Relaxed structures from a DFT study of atomic H adsorbed on Al-terminated RuAl(100) precovered with 2.5 acac per nm²

They can include metastable forms and reference structures, such as a clean host or a free molecule. Learned potentials proposed many of the starting structures, and made any amorphous part.

A slab (Al72C20H29O8Ru54), relaxed in rev-vdW-DF2 with the first 72 atoms held:
183
Lattice="12.6974 0 0 0 12.6974 0 0 0 27.5" pbc="T T F"
Al 0 0 6
Al 4.233 0 6
Al 8.465 0 6
Al 2.116 2.116 6
Al 6.349 2.116 6
Al 10.581 2.116 6
Al 0 4.233 6
Al 4.233 4.233 6
Al 8.465 4.233 6
Al 2.116 6.349 6
Al 6.349 6.349 6
Al 10.581 6.349 6
Al 0 8.465 6
Al 4.233 8.465 6
Al 8.465 8.465 6
Al 2.116 10.581 6
Al 6.349 10.581 6
Al 10.581 10.581 6
Ru 2.116 0 7.496
Ru 6.349 0 7.496
Ru 10.581 0 7.496
Ru 0 2.116 7.496
Ru 4.233 2.116 7.496
Ru 8.465 2.116 7.496
Ru 2.116 4.233 7.496
Ru 6.349 4.233 7.496
Ru 10.581 4.233 7.496
Ru 0 6.349 7.496
Ru 4.233 6.349 7.496
Ru 8.465 6.349 7.496
Ru 2.116 8.465 7.496
Ru 6.349 8.465 7.496
Ru 10.581 8.465 7.496
Ru 0 10.581 7.496
Ru 4.233 10.581 7.496
Ru 8.465 10.581 7.496
Al 0 0 8.993
Al 4.233 0 8.993
Al 8.465 0 8.993
Al 2.116 2.116 8.993
Al 6.349 2.116 8.993
Al 10.581 2.116 8.993
Al 0 4.233 8.993
Al 4.233 4.233 8.993
Al 8.465 4.233 8.993
Al 2.116 6.349 8.993
Al 6.349 6.349 8.993
Al 10.581 6.349 8.993
Al 0 8.465 8.993
Al 4.233 8.465 8.993
Al 8.465 8.465 8.993
Al 2.116 10.581 8.993
Al 6.349 10.581 8.993
Al 10.581 10.581 8.993
Ru 2.116 0 10.489
Ru 6.349 0 10.489
Ru 10.581 0 10.489
Ru 0 2.116 10.489
Ru 4.233 2.116 10.489
Ru 8.465 2.116 10.489
Ru 2.116 4.233 10.489
Ru 6.349 4.233 10.489
Ru 10.581 4.233 10.489
Ru 0 6.349 10.489
Ru 4.233 6.349 10.489
Ru 8.465 6.349 10.489
Ru 2.116 8.465 10.489
Ru 6.349 8.465 10.489
Ru 10.581 8.465 10.489
Ru 0 10.581 10.489
Ru 4.233 10.581 10.489
Ru 8.465 10.581 10.489
Al 0.02 0.014 11.974
Al 2.112 2.106 11.995
Al 6.346 2.11 11.955
Al 10.592 2.129 11.974
Al 0.003 4.232 11.973
Al 4.227 4.203 11.953
Al 8.479 4.241 11.958
Al 2.086 6.331 11.957
Al 10.584 6.343 11.993
Al 6.374 6.367 11.956
Al 4.252 8.487 11.968
Al 8.463 8.457 11.977
Al 12.68 8.46 11.954
Al 2.127 10.607 11.958
Al 6.342 10.58 11.961
Al 10.575 10.576 11.953
Al 4.208 12.693 11.999
Al 8.459 12.69 11.956
Ru 4.223 6.334 13.407
Ru 2.134 8.428 13.445
Ru 10.584 0.02 13.507
Ru -0.001 2.11 13.541
Ru 4.225 2.127 13.537
Ru 8.486 2.113 13.514
Ru 10.584 4.233 13.546
Ru 2.155 4.256 13.53
Ru 6.336 4.258 13.461
Ru 10.562 8.447 13.539
Ru 6.344 8.454 13.534
Ru 8.462 10.553 13.518
Ru 12.696 10.606 13.487
Ru 6.331 12.696 13.523
Ru 0.008 6.356 13.553
Ru 8.468 6.367 13.551
Ru 4.23 10.568 13.555
Ru 2.107 0.018 13.661
Al 6.351 2.151 14.73
Al 8.442 4.243 14.741
Al 0.016 8.494 14.732
Al 2.109 10.485 14.732
Al 10.591 10.582 14.738
Al 8.464 12.682 14.749
Al 0.027 4.229 14.754
Al 6.295 6.358 14.836
Al 6.343 10.56 14.766
Al 4.265 0.014 14.949
Al 12.625 0.015 14.929
Al 10.595 2.125 14.937
Al 2.123 2.197 14.937
Al 4.262 4.257 14.918
Al 4.223 8.394 14.937
Al 10.581 6.338 14.955
Al 2.163 6.364 14.953
Al 8.445 8.441 14.954
H 2.074 12.685 15.308
O 2.646 6.674 16.649
O 4.58 4.47 16.686
O 12.576 12.638 16.743
O 4.169 0.035 16.78
O 10.529 2.027 16.755
O 2.22 2.177 16.765
O 10.612 6.392 16.802
C 3.793 7.516 16.832
O 8.504 8.429 16.798
H 7.132 4.204 17.239
C 5.367 5.453 17.154
C 5.036 6.798 17.192
H 2.602 9.205 17.504
H 5.806 7.437 17.641
H 8.632 10.938 17.641
H 0.485 6.761 17.703
C 11.069 7.146 17.747
C 9.249 8.904 17.742
H 6.622 0.128 17.797
C 4.567 0.681 17.83
C 2.83 2.51 17.845
H 2.387 4.59 17.943
C 6.607 4.955 17.86
C 3.447 8.591 17.864
C 12.678 0.313 17.966
C 10.919 2.126 17.973
H 7.306 5.766 18.113
H 4.298 9.267 18.054
C 10.461 8.343 18.172
H 10.238 4.128 18.267
H 1.955 12.271 18.29
C 3.949 1.817 18.355
C 12.331 6.679 18.409
C 8.724 10.144 18.407
C 5.776 0.101 18.509
C 11.922 1.338 18.562
C 2.27 3.69 18.577
H 1.191 3.53 18.738
H 12.245 5.611 18.661
H 5.594 11.736 18.74
H 9.121 2.888 18.843
C 10.189 3.158 18.79
H 6.308 4.436 18.788
H 3.138 8.131 18.824
H 7.706 9.957 18.785
H 0.668 11.169 18.799
C 0.971 12.23 18.785
H 10.957 8.858 18.995
H 9.362 10.502 19.225
H 4.381 2.221 19.27
H 12.576 7.252 19.312
H 6.054 0.637 19.425
H 2.768 3.866 19.539
H 12.121 1.526 19.617
H 10.585 3.259 19.808
H 1.061 12.596 19.814

A slab (Al72C20H29O8Ru54), relaxed in rev-vdW-DF2 with the first 72 atoms held:
183
Lattice="12.6974 0 0 0 12.6974 0 0 0 27.5" pbc="T T F"
Al 0 0 6
Al 4.233 0 6
Al 8.465 0 6
Al 2.116 2.116 6
Al 6.349 2.116 6
Al 10.581 2.116 6
Al 0 4.233 6
Al 4.233 4.233 6
Al 8.465 4.233 6
Al 2.116 6.349 6
Al 6.349 6.349 6
Al 10.581 6.349 6
Al 0 8.465 6
Al 4.233 8.465 6
Al 8.465 8.465 6
Al 2.116 10.581 6
Al 6.349 10.581 6
Al 10.581 10.581 6
Ru 2.116 0 7.496
Ru 6.349 0 7.496
Ru 10.581 0 7.496
Ru 0 2.116 7.496
Ru 4.233 2.116 7.496
Ru 8.465 2.116 7.496
Ru 2.116 4.233 7.496
Ru 6.349 4.233 7.496
Ru 10.581 4.233 7.496
Ru 0 6.349 7.496
Ru 4.233 6.349 7.496
Ru 8.465 6.349 7.496
Ru 2.116 8.465 7.496
Ru 6.349 8.465 7.496
Ru 10.581 8.465 7.496
Ru 0 10.581 7.496
Ru 4.233 10.581 7.496
Ru 8.465 10.581 7.496
Al 0 0 8.993
Al 4.233 0 8.993
Al 8.465 0 8.993
Al 2.116 2.116 8.993
Al 6.349 2.116 8.993
Al 10.581 2.116 8.993
Al 0 4.233 8.993
Al 4.233 4.233 8.993
Al 8.465 4.233 8.993
Al 2.116 6.349 8.993
Al 6.349 6.349 8.993
Al 10.581 6.349 8.993
Al 0 8.465 8.993
Al 4.233 8.465 8.993
Al 8.465 8.465 8.993
Al 2.116 10.581 8.993
Al 6.349 10.581 8.993
Al 10.581 10.581 8.993
Ru 2.116 0 10.489
Ru 6.349 0 10.489
Ru 10.581 0 10.489
Ru 0 2.116 10.489
Ru 4.233 2.116 10.489
Ru 8.465 2.116 10.489
Ru 2.116 4.233 10.489
Ru 6.349 4.233 10.489
Ru 10.581 4.233 10.489
Ru 0 6.349 10.489
Ru 4.233 6.349 10.489
Ru 8.465 6.349 10.489
Ru 2.116 8.465 10.489
Ru 6.349 8.465 10.489
Ru 10.581 8.465 10.489
Ru 0 10.581 10.489
Ru 4.233 10.581 10.489
Ru 8.465 10.581 10.489
Al 6.353 2.117 11.948
Al 4.23 4.228 11.949
Al 0.009 0.011 11.978
Al 8.466 0.004 11.955
Al 2.105 2.11 11.959
Al 10.592 2.126 11.96
Al 8.473 4.245 11.971
Al 12.685 4.222 11.981
Al 10.573 6.338 11.972
Al 2.114 6.351 11.956
Al 6.362 6.358 11.978
Al 0.004 8.464 11.95
Al 4.243 8.485 11.962
Al 8.454 8.455 11.959
Al 2.137 10.592 11.979
Al 6.323 10.57 11.989
Al 10.579 10.582 11.951
Al 4.224 12.669 11.981
Ru 10.597 -0.001 13.518
Ru 0 2.118 13.547
Ru 4.237 2.1 13.474
Ru 8.469 2.145 13.487
Ru 2.092 4.238 13.521
Ru 6.366 4.25 13.521
Ru 4.249 6.324 13.494
Ru 12.683 6.328 13.515
Ru 10.585 8.442 13.485
Ru 2.118 8.487 13.499
Ru 0.004 10.597 13.509
Ru 8.451 10.586 13.505
Ru 6.342 12.688 13.516
Ru 10.576 4.258 13.554
Ru 8.47 6.327 13.551
Ru 6.35 8.459 13.557
Ru 2.113 12.687 13.55
Ru 4.229 10.6 13.667
Al 2.127 2.11 14.749
Al 6.363 2.119 14.742
Al 4.231 4.205 14.737
Al 4.223 8.392 14.746
Al 0.007 8.458 14.745
Al 8.48 8.453 14.748
Al 10.578 10.561 14.737
Al 8.465 0.035 14.75
Al 10.572 2.129 14.752
Al 2.112 6.376 14.755
Al 0.005 0 14.94
Al 4.233 0.064 14.94
Al 8.46 4.231 14.945
Al 6.362 6.34 14.946
Al 10.582 6.352 14.945
Al 2.041 10.589 14.939
Al 12.671 4.229 14.959
Al 6.398 10.582 14.951
H 4.228 10.58 15.32
O 4.38 0.097 16.769
O 8.389 4.22 16.77
O 0.065 4.335 16.802
O 6.277 6.232 16.767
O 10.726 6.446 16.778
O 2.023 10.562 16.762
O 6.419 10.691 16.792
O 12.627 12.597 16.762
H 4.411 2.646 17.425
H 10.749 9 17.385
H 8.977 10.69 17.433
C 5.257 0.682 17.544
H 2.614 4.296 17.45
C 0.686 5.225 17.542
C 11.627 7.049 17.509
C 7.027 11.57 17.556
C 0.194 6.51 17.819
C 6.515 0.141 17.867
C 0.459 0.158 17.907
C 8.636 4.758 17.909
C 6.815 6.505 17.907
C 2.269 11.095 17.906
H 12.567 2.199 18.072
H 10.641 4.066 18.079
H 6.197 8.539 18.06
H 4.286 10.435 18.081
C 4.791 1.951 18.197
C 1.94 4.736 18.208
C 11.181 8.331 18.152
C 8.29 11.083 18.206
H 7.127 0.745 18.541
C 7.919 5.841 18.454
H 0.822 7.127 18.464
C 1.552 12.173 18.458
C 12.499 1.273 18.67
C 9.733 4.105 18.702
C 6.148 7.617 18.667
H 11.992 8.855 18.676
C 3.368 10.44 18.692
H 11.425 1.052 18.784
H 5.578 2.45 18.778
H 2.471 5.529 18.752
H 5.078 7.381 18.793
H 8.801 11.864 18.784
H 3.934 1.728 18.857
H 9.443 3.064 18.926
H 1.692 3.923 18.914
H 10.366 8.115 18.866
H 3.096 9.388 18.882
H 8.06 10.235 18.875
H 8.238 6.174 19.442
H 1.868 12.495 19.45
H 9.949 4.629 19.641
H 3.565 10.941 19.649
H 0.247 1.437 19.66
H 6.6 7.797 19.651

A slab (Al72C20H29O8Ru54), relaxed in rev-vdW-DF2 with the first 72 atoms held:
183
Lattice="12.6974 0 0 0 12.6974 0 0 0 27.5" pbc="T T F"
Al 0 0 6
Al 4.233 0 6
Al 8.465 0 6
Al 2.116 2.116 6
Al 6.349 2.116 6
Al 10.581 2.116 6
Al 0 4.233 6
Al 4.233 4.233 6
Al 8.465 4.233 6
Al 2.116 6.349 6
Al 6.349 6.349 6
Al 10.581 6.349 6
Al 0 8.465 6
Al 4.233 8.465 6
Al 8.465 8.465 6
Al 2.116 10.581 6
Al 6.349 10.581 6
Al 10.581 10.581 6
Ru 2.116 0 7.496
Ru 6.349 0 7.496
Ru 10.581 0 7.496
Ru 0 2.116 7.496
Ru 4.233 2.116 7.496
Ru 8.465 2.116 7.496
Ru 2.116 4.233 7.496
Ru 6.349 4.233 7.496
Ru 10.581 4.233 7.496
Ru 0 6.349 7.496
Ru 4.233 6.349 7.496
Ru 8.465 6.349 7.496
Ru 2.116 8.465 7.496
Ru 6.349 8.465 7.496
Ru 10.581 8.465 7.496
Ru 0 10.581 7.496
Ru 4.233 10.581 7.496
Ru 8.465 10.581 7.496
Al 0 0 8.993
Al 4.233 0 8.993
Al 8.465 0 8.993
Al 2.116 2.116 8.993
Al 6.349 2.116 8.993
Al 10.581 2.116 8.993
Al 0 4.233 8.993
Al 4.233 4.233 8.993
Al 8.465 4.233 8.993
Al 2.116 6.349 8.993
Al 6.349 6.349 8.993
Al 10.581 6.349 8.993
Al 0 8.465 8.993
Al 4.233 8.465 8.993
Al 8.465 8.465 8.993
Al 2.116 10.581 8.993
Al 6.349 10.581 8.993
Al 10.581 10.581 8.993
Ru 2.116 0 10.489
Ru 6.349 0 10.489
Ru 10.581 0 10.489
Ru 0 2.116 10.489
Ru 4.233 2.116 10.489
Ru 8.465 2.116 10.489
Ru 2.116 4.233 10.489
Ru 6.349 4.233 10.489
Ru 10.581 4.233 10.489
Ru 0 6.349 10.489
Ru 4.233 6.349 10.489
Ru 8.465 6.349 10.489
Ru 2.116 8.465 10.489
Ru 6.349 8.465 10.489
Ru 10.581 8.465 10.489
Ru 0 10.581 10.489
Ru 4.233 10.581 10.489
Ru 8.465 10.581 10.489
Al 6.37 2.123 11.946
Al 0.021 0 11.991
Al 2.096 2.089 11.971
Al 10.585 2.116 11.973
Al 4.242 4.249 11.952
Al 8.464 4.232 11.961
Al 12.684 4.229 11.958
Al 6.349 6.35 11.958
Al 2.112 6.366 11.954
Al 10.579 6.351 11.969
Al 4.233 8.463 11.97
Al 8.468 8.464 11.97
Al 12.693 8.47 11.975
Al 2.114 10.605 11.99
Al 6.347 10.577 11.961
Al 10.585 10.579 11.976
Al 4.21 12.673 11.971
Al 8.477 12.692 11.959
Ru 4.239 2.113 13.414
Ru 2.136 4.231 13.447
Ru 6.344 0.024 13.484
Ru 0.025 2.106 13.549
Ru 8.447 2.114 13.537
Ru 6.318 4.214 13.508
Ru 10.576 4.253 13.532
Ru 4.228 6.32 13.539
Ru 8.48 6.365 13.519
Ru 12.669 6.368 13.523
Ru 2.095 8.481 13.521
Ru 6.369 8.459 13.526
Ru 10.578 8.463 13.528
Ru 4.219 10.594 13.54
Ru 8.488 10.553 13.531
Ru 12.693 10.579 13.525
Ru 10.599 12.677 13.53
Ru 2.133 0.02 13.652
Al 0.031 4.239 14.739
Al 8.431 4.247 14.748
Al 2.092 6.341 14.74
Al 4.228 8.463 14.747
Al 6.351 10.599 14.737
Al 8.465 12.673 14.745
Al 10.591 2.115 14.752
Al 6.359 6.321 14.752
Al 4.294 0.031 14.921
Al 6.291 2.131 14.852
Al 2.176 2.205 14.933
Al 4.216 4.173 14.945
Al 10.575 6.374 14.939
Al 8.491 8.459 14.94
Al 12.674 8.482 14.921
Al 2.089 10.546 14.939
Al 10.604 10.555 14.931
Al 12.667 12.674 14.944
H 2.19 0.082 15.298
O 2.647 2.483 16.629
O 4.521 0.226 16.705
O 12.674 8.452 16.725
O 10.612 10.543 16.737
O 0.061 0.006 16.763
C 3.804 3.302 16.834
O 10.507 6.317 16.774
O 8.436 8.399 16.776
O 2.113 10.602 16.757
C 5.31 1.19 17.203
C 5.024 2.546 17.212
H 7.072 12.639 17.304
H 2.64 4.997 17.533
H 5.792 3.16 17.699
H 10.35 3.846 17.7
H 5.978 8.282 17.747
C 9.8 5.901 17.768
C 8.026 7.7 17.778
C 0.66 0.3 17.863
C 6.517 0.658 17.939
C 3.47 4.361 17.888
C 2.388 11.162 17.881
H 0.515 2.398 17.999
C 12.456 8.518 17.982
C 10.71 10.339 17.995
H 4.431 10.632 18.035
H 4.333 5.015 18.1
C 8.623 6.513 18.233
H 7.2 1.453 18.267
C 10.315 4.662 18.446
C 1.724 12.273 18.416
H 0.365 6.532 18.464
C 6.809 8.239 18.476
H 8.774 11.046 18.548
C 0.148 1.524 18.568
H 11.745 1.538 18.55
H 1.64 7.74 18.634
C 11.551 9.394 18.603
C 3.518 10.528 18.645
H 10.05 12.267 18.634
H 6.176 0.096 18.826
H 3.146 3.885 18.834
H 11.354 4.82 18.778
C 0.568 7.558 18.812
H 6.992 9.277 18.797
H 3.324 9.451 18.771
C 9.823 11.209 18.846
H 8.155 6.047 19.1
H 9.701 4.351 19.301
H 6.504 7.636 19.341
H 2.104 12.641 19.369
H 0.512 1.604 19.6
H 3.683 10.991 19.625
H 11.502 9.339 19.69
H 0.356 7.633 19.886
H 9.936 11.018 19.92

A slab (Al72C20H29O8Ru54), relaxed in rev-vdW-DF2 with the first 72 atoms held:
183
Lattice="12.6974 0 0 0 12.6974 0 0 0 27.5" pbc="T T F"
Al 0 0 6
Al 4.233 0 6
Al 8.465 0 6
Al 2.116 2.116 6
Al 6.349 2.116 6
Al 10.581 2.116 6
Al 0 4.233 6
Al 4.233 4.233 6
Al 8.465 4.233 6
Al 2.116 6.349 6
Al 6.349 6.349 6
Al 10.581 6.349 6
Al 0 8.465 6
Al 4.233 8.465 6
Al 8.465 8.465 6
Al 2.116 10.581 6
Al 6.349 10.581 6
Al 10.581 10.581 6
Ru 2.116 0 7.496
Ru 6.349 0 7.496
Ru 10.581 0 7.496
Ru 0 2.116 7.496
Ru 4.233 2.116 7.496
Ru 8.465 2.116 7.496
Ru 2.116 4.233 7.496
Ru 6.349 4.233 7.496
Ru 10.581 4.233 7.496
Ru 0 6.349 7.496
Ru 4.233 6.349 7.496
Ru 8.465 6.349 7.496
Ru 2.116 8.465 7.496
Ru 6.349 8.465 7.496
Ru 10.581 8.465 7.496
Ru 0 10.581 7.496
Ru 4.233 10.581 7.496
Ru 8.465 10.581 7.496
Al 0 0 8.993
Al 4.233 0 8.993
Al 8.465 0 8.993
Al 2.116 2.116 8.993
Al 6.349 2.116 8.993
Al 10.581 2.116 8.993
Al 0 4.233 8.993
Al 4.233 4.233 8.993
Al 8.465 4.233 8.993
Al 2.116 6.349 8.993
Al 6.349 6.349 8.993
Al 10.581 6.349 8.993
Al 0 8.465 8.993
Al 4.233 8.465 8.993
Al 8.465 8.465 8.993
Al 2.116 10.581 8.993
Al 6.349 10.581 8.993
Al 10.581 10.581 8.993
Ru 2.116 0 10.489
Ru 6.349 0 10.489
Ru 10.581 0 10.489
Ru 0 2.116 10.489
Ru 4.233 2.116 10.489
Ru 8.465 2.116 10.489
Ru 2.116 4.233 10.489
Ru 6.349 4.233 10.489
Ru 10.581 4.233 10.489
Ru 0 6.349 10.489
Ru 4.233 6.349 10.489
Ru 8.465 6.349 10.489
Ru 2.116 8.465 10.489
Ru 6.349 8.465 10.489
Ru 10.581 8.465 10.489
Ru 0 10.581 10.489
Ru 4.233 10.581 10.489
Ru 8.465 10.581 10.489
Al 4.254 0.016 11.956
Al 2.131 2.133 11.971
Al 6.347 2.115 11.982
Al 10.568 2.11 11.957
Al 0.009 4.246 11.953
Al 4.23 4.234 11.965
Al 8.455 4.235 11.96
Al 2.116 6.344 11.993
Al 6.343 6.342 11.989
Al 10.576 6.357 11.97
Al 0.002 8.475 11.98
Al 4.236 8.455 11.963
Al 8.47 8.471 11.979
Al 2.108 10.55 11.956
Al 6.359 10.578 11.963
Al 10.587 10.582 11.972
Al 8.467 12.695 11.992
Al 12.667 12.687 11.967
Ru 2.103 12.676 13.412
Ru 0.018 2.101 13.466
Ru 4.229 2.101 13.528
Ru 8.445 2.099 13.534
Ru 2.111 4.221 13.536
Ru 6.345 4.231 13.52
Ru 10.581 4.261 13.476
Ru 4.229 6.347 13.535
Ru 8.453 6.372 13.534
Ru 12.692 6.375 13.529
Ru 6.377 8.431 13.536
Ru 10.594 8.443 13.517
Ru 2.1 8.462 13.533
Ru 0.037 10.597 13.539
Ru 4.216 10.605 13.462
Ru 8.469 10.583 13.531
Ru 6.346 0.016 13.552
Ru 10.591 0.006 13.556
Al 10.598 2.151 14.734
Al 8.467 4.241 14.74
Al 12.689 4.226 14.736
Al 4.234 8.487 14.734
Al 6.328 10.571 14.736
Al 10.607 10.565 14.749
Al 4.176 0.008 14.843
Al 4.228 4.218 14.762
Al 2.106 2.049 14.936
Al 6.33 2.115 14.95
Al 2.095 6.349 14.941
Al 10.57 6.356 14.929
Al 0.002 8.48 14.938
Al 8.497 8.476 14.935
Al 2.137 10.589 14.927
Al 8.458 12.685 14.944
Al 0.046 0.02 14.961
Al 6.341 6.329 15.036
O 0.532 0.333 16.654
H 6.331 6.331 16.675
O 10.639 6.259 16.745
O 8.662 8.404 16.744
O 2.44 10.802 16.697
O 8.454 0.052 16.782
C 1.687 1.165 16.832
O 6.369 2.085 16.794
O 1.982 6.359 16.765
O 0.049 8.526 16.762
C 2.924 0.432 17.187
H 4.998 10.528 17.234
C 3.235 11.778 17.163
H 0.524 2.87 17.511
H 3.701 1.061 17.639
H 11.002 0.372 17.735
C 8.893 0.763 17.762
C 7.062 2.506 17.796
H 6.494 4.563 17.843
C 1.357 2.24 17.869
H 4.385 6.351 17.912
C 2.335 6.94 17.861
C 8.431 7.943 17.918
C 0.622 8.793 17.875
C 4.471 11.269 17.865
C 10.258 6.205 17.966
H 0.22 10.874 18.036
H 2.22 2.9 18.063
H 6.373 8.42 18.095
H 5.17 12.074 18.136
C 8.27 1.934 18.231
C 10.142 0.266 18.427
H 10.956 4.232 18.399
C 1.707 8.064 18.406
C 6.494 3.688 18.524
C 9.198 6.936 18.527
C 3.499 6.309 18.573
C 0.054 9.957 18.632
H 10.042 11.886 18.631
H 3.284 5.242 18.744
C 7.302 8.596 18.663
H 7.462 9.686 18.693
H 11.663 9.817 18.738
H 1.041 1.779 18.826
H 5.441 3.487 18.777
C 11.045 5.248 18.822
H 12.113 5.519 18.77
H 4.167 10.732 18.781
H 8.733 2.405 19.099
H 10.375 0.801 19.356
H 7.053 3.94 19.434
H 2.098 8.419 19.359
H 3.732 6.796 19.528
H 8.96 6.713 19.567
H 0.509 10.084 19.622
H 7.182 8.209 19.683
H 10.719 5.241 19.869

A slab (Al72C20H28O8Ru54), relaxed in rev-vdW-DF2 with the first 72 atoms held:
182
Lattice="12.6974 0 0 0 12.6974 0 0 0 27.5" pbc="T T F"
Al 0 0 6
Al 4.233 0 6
Al 8.465 0 6
Al 2.116 2.116 6
Al 6.349 2.116 6
Al 10.581 2.116 6
Al 0 4.233 6
Al 4.233 4.233 6
Al 8.465 4.233 6
Al 2.116 6.349 6
Al 6.349 6.349 6
Al 10.581 6.349 6
Al 0 8.465 6
Al 4.233 8.465 6
Al 8.465 8.465 6
Al 2.116 10.581 6
Al 6.349 10.581 6
Al 10.581 10.581 6
Ru 2.116 0 7.496
Ru 6.349 0 7.496
Ru 10.581 0 7.496
Ru 0 2.116 7.496
Ru 4.233 2.116 7.496
Ru 8.465 2.116 7.496
Ru 2.116 4.233 7.496
Ru 6.349 4.233 7.496
Ru 10.581 4.233 7.496
Ru 0 6.349 7.496
Ru 4.233 6.349 7.496
Ru 8.465 6.349 7.496
Ru 2.116 8.465 7.496
Ru 6.349 8.465 7.496
Ru 10.581 8.465 7.496
Ru 0 10.581 7.496
Ru 4.233 10.581 7.496
Ru 8.465 10.581 7.496
Al 0 0 8.993
Al 4.233 0 8.993
Al 8.465 0 8.993
Al 2.116 2.116 8.993
Al 6.349 2.116 8.993
Al 10.581 2.116 8.993
Al 0 4.233 8.993
Al 4.233 4.233 8.993
Al 8.465 4.233 8.993
Al 2.116 6.349 8.993
Al 6.349 6.349 8.993
Al 10.581 6.349 8.993
Al 0 8.465 8.993
Al 4.233 8.465 8.993
Al 8.465 8.465 8.993
Al 2.116 10.581 8.993
Al 6.349 10.581 8.993
Al 10.581 10.581 8.993
Ru 2.116 0 10.489
Ru 6.349 0 10.489
Ru 10.581 0 10.489
Ru 0 2.116 10.489
Ru 4.233 2.116 10.489
Ru 8.465 2.116 10.489
Ru 2.116 4.233 10.489
Ru 6.349 4.233 10.489
Ru 10.581 4.233 10.489
Ru 0 6.349 10.489
Ru 4.233 6.349 10.489
Ru 8.465 6.349 10.489
Ru 2.116 8.465 10.489
Ru 6.349 8.465 10.489
Ru 10.581 8.465 10.489
Ru 0 10.581 10.489
Ru 4.233 10.581 10.489
Ru 8.465 10.581 10.489
Al 4.254 0.015 11.957
Al 2.132 2.134 11.972
Al 6.347 2.108 11.975
Al 10.567 2.112 11.958
Al 0.01 4.246 11.954
Al 4.226 4.233 11.963
Al 8.458 4.232 11.957
Al 2.112 6.344 11.989
Al 6.345 6.344 11.967
Al 10.583 6.358 11.964
Al 0.001 8.476 11.981
Al 4.234 8.456 11.963
Al 8.471 8.472 11.979
Al 2.111 10.55 11.958
Al 6.359 10.584 11.961
Al 10.585 10.581 11.973
Al 8.468 12.694 11.992
Al 12.667 12.687 11.966
Ru 2.104 12.677 13.412
Ru 6.348 0.018 13.547
Ru 0.018 2.101 13.464
Ru 4.228 2.102 13.533
Ru 8.446 2.1 13.541
Ru 2.111 4.221 13.543
Ru 6.343 4.201 13.513
Ru 10.581 4.263 13.484
Ru 4.205 6.346 13.542
Ru 8.481 6.368 13.536
Ru 12.692 6.376 13.528
Ru 10.592 8.444 13.525
Ru 2.1 8.463 13.54
Ru 6.374 8.459 13.535
Ru 0.038 10.598 13.537
Ru 4.218 10.604 13.469
Ru 8.469 10.583 13.542
Ru 10.59 0.007 13.554
Al 10.601 2.149 14.733
Al 8.472 4.233 14.744
Al 12.69 4.224 14.736
Al 4.226 8.495 14.739
Al 6.328 10.595 14.746
Al 4.175 0.008 14.842
Al 4.221 4.209 14.767
Al 6.346 6.321 14.752
Al 10.61 10.568 14.75
Al 2.104 2.047 14.939
Al 2.07 6.35 14.95
Al 10.596 6.359 14.936
Al 0 8.486 14.936
Al 8.504 8.481 14.939
Al 2.135 10.593 14.928
Al 8.463 12.686 14.947
Al 0.045 0.021 14.957
Al 6.327 2.091 14.955
O 0.526 0.331 16.652
O 2.436 10.803 16.701
O 8.441 0.074 16.784
C 1.678 1.164 16.834
O 6.341 2.102 16.797
O 1.984 6.343 16.776
O 10.648 6.258 16.757
O 8.634 8.379 16.758
O 0.057 8.527 16.759
C 2.915 0.434 17.193
H 4.997 10.54 17.238
C 3.229 11.781 17.168
H 0.512 2.869 17.508
H 3.691 1.064 17.644
H 10.994 0.4 17.719
C 8.882 0.784 17.765
C 7.042 2.518 17.799
H 6.428 4.556 17.817
C 1.344 2.239 17.869
C 10.173 6.104 17.936
C 2.307 6.918 17.885
C 8.311 7.809 17.865
H 6.224 8.231 17.868
C 0.619 8.794 17.877
C 4.465 11.274 17.872
H 4.327 6.248 17.973
H 0.228 10.878 18.024
H 2.206 2.899 18.066
H 5.159 12.081 18.148
C 8.248 1.95 18.237
H 10.884 4.123 18.297
C 10.14 0.299 18.419
C 1.688 8.049 18.421
C 6.469 3.704 18.522
C 9.039 6.763 18.452
C 7.089 8.357 18.546
C 3.437 6.258 18.629
C 0.055 9.965 18.624
H 10.047 11.92 18.636
H 7.203 9.443 18.697
H 11.662 9.834 18.726
H 1.024 1.779 18.825
H 5.431 3.487 18.817
C 10.917 5.113 18.787
H 3.179 5.205 18.825
H 11.979 5.405 18.833
H 4.16 10.732 18.785
H 8.71 2.425 19.103
H 10.38 0.844 19.341
H 7.053 3.995 19.404
H 8.719 6.455 19.448
H 2.068 8.396 19.382
H 6.874 7.87 19.505
H 3.683 6.759 19.573
H 0.506 10.095 19.615
H 10.515 5.031 19.804
